Formula  Case  Functional  Mean Born effective charge of Mg [e]  Mean Born effective charge of Zr [e]  Mean Born effective charge of O [e]
monoclinic (P21/c) ZrO2 with Mg on 3.12% of the cation sites, compensating vacancies on 1.56% of the O sites and uncompensated vacancies on 3.12% of the O sites  stress-free, one quasi-random Zr31MgO61 cell  r2SCAN+rVV10  2.39  5.14  -2.65